| Crystal | Symmetry | Case | Method | Density of states within about 0.2 eV of the Fermi level [states/eV per atom] | Spin polarisation near the Fermi level [%] | Largest spin moment on one atom [μB] | Energy relative to the unstrained cell [meV/atom] | Mean in-plane stress, positive in tension [GPa] |
|---|---|---|---|---|---|---|---|---|
| TiSiN | I41md | +1.6% biaxial strain in the (001) plane | r2SCAN | 0.245 | 35.78 | 0.748 | 4.890 | 4.253 |